Computed values

[PBE+D3(BJ)] NbWSe3Te [P3m1], (0001) biaxial strain, ε = -1.5%: calculated band gap = 0.00 eV
[SevenNet-0 (machine-learned potential)] tetragonal BaTiO3: ΔE relative to Amm2 = 1.12 meV atom⁻¹
[DFT-PBE] VWSi2 [Pmmm]: DOS within ~0.2 eV of E_F = 0.681 states/eV per atom, average band velocity magnitude at E_F = 5.127 10⁵ m/s, G_Hill = 87.32 GPa, E_VRH = 228.6 GPa, Poisson's ratio (Voigt–Reuss–Hill average) = 0.309, polycrystalline longitudinal elastic wave velocity v_l = 5.993 km s⁻¹
[HSE06@PBE] SnGeSi4O12 [C2], at 2 GPa: calculated E_g^dir = 5.800 eV